Computed values

WC3O8 [C2, No. 5] was studied in DFT-PBEsol, where its average distance from the C site to its 4 nearest neighbors equals 1.401 Å.
Within DFT-r2SCAN, SiC [Cm, No. 8] is found to have an average distance from the C site to its 4 nearest neighbors of 1.836 Å.
Within DFT-r2SCAN, CGe4Si7 [Cm] is found to have an average distance from the C site to its 4 nearest neighbors of 2.089 Å.
Within DFT-PBE, CGeSi10 [Cm] is found to have an average distance from the C site to its 4 nearest neighbors of 2.079 Å.